First-principles data

According to r2SCAN, D019 V₃Sn (pressurized to 2 GPa) has a (V − V_0)/V_0 of -1.284 %.
According to PBE, SnBiSbS₄ (I4̄m2) (pressurized to 3 GPa) has a (V − V_0)/V_0 of -5.083 %.
According to PBEsol, SnCSi₂O₈ (P3m1) (pressurized to 4.5 GPa) has a (V − V_0)/V_0 of -3.002 %.
According to PBE, LaLuO₃ (P3m1) (pressurized to 4 GPa) has a (V − V_0)/V_0 of -3.122 %.
According to PBE, HfWSe₅ (I4mm) (pressurized to 1 GPa) has a (V − V_0)/V_0 of -2.467 %.
At the PBE level, TaNb₅N₆ (P6̄m2) (pressurized to 20 GPa) shows a (V − V_0)/V_0 of -5.399 %.
According to PBEsol, ordered Si₂.₅Ge₀.₅C₂ (R3m) (pressurized to 4 GPa) (remark: doubtful: the cell's symmetry or starting geometry may have kept it from a lower structure) has a (V − V_0)/V_0 of 0.428 %.
At the PBE+D3(BJ) level, Cd₂HgBr₃I₃ (I4̄m2) (pressurized to 0.5 GPa) shows a (V − V_0)/V_0 of -2.693 %.
According to PBE, LaFeS₃ (R3m) (pressurized to 3 GPa) has a (V − V_0)/V_0 of -7.123 %.
At the PBEsol level, NbP (I4₁md) (pressurized to 5 GPa) shows a (V − V_0)/V_0 of -2.369 %.
According to PBE+D3(BJ), AlBP₂ (P3̄m1) (pressurized to 4 GPa) has a (V − V_0)/V_0 of -8.938 %.
According to PBEsol, Ti2CN (P4/mmm) (at 4 GPa) has a (V − V_0)/V_0 of -1.361 %.
At the LDA level, Pb₂HfZrO₆ (P4/mmm) (pressurized to 4 GPa) shows a (V − V_0)/V_0 of -2.005 %.
At the PBEsol level, W3MoO12 (I4mm) (at 6 GPa) shows a (V − V_0)/V_0 of -3.177 %.
According to PBEsol, RuCoNiSi₆ (I4mm) (pressurized to 6 GPa) has a (V − V_0)/V_0 of -3.100 %.
According to PBEsol, Ti₂Fe₄SnC (P4/mmm) (pressurized to 12 GPa) has a (V − V_0)/V_0 of -4.576 %.